First-principles data

Sc$_{4}$InGaN$_{6}$ [P2/m]
functional: GGA-PBEsol
bulk elastic modulus: 208 GPa

Ti$_{4}$SiC$_{3}$ [Pm$\bar{3}$m]
functional: GGA-PBEsol
bulk elastic modulus: 206 GPa

TiNbVW [F-43m]
functional: HSE
bulk elastic modulus: 199 GPa

BaCa$_{2}$I$_{2}$Br$_{4}$ [C2]
functional: PET-MAD-S 1.6 (machine-learned potential)
bulk elastic modulus: 21 GPa

Cd$_{2}$Hg$_{2}$S$_{3}$Te [Pm]
functional: GGA-PBEsol
bulk elastic modulus: 54 GPa

LaYLuF$_{3}$Br$_{6}$ [Cm]
functional: HSE06+D3(BJ)
bulk elastic modulus: 26 GPa

KIn$_{2}$F$_{7}$ [Cmmm]
functional: GGA-PBEsol
bulk elastic modulus: 71 GPa

TaMo$_{5}$ [C2/m]
functional: GGA-PBEsol
bulk elastic modulus: 269 GPa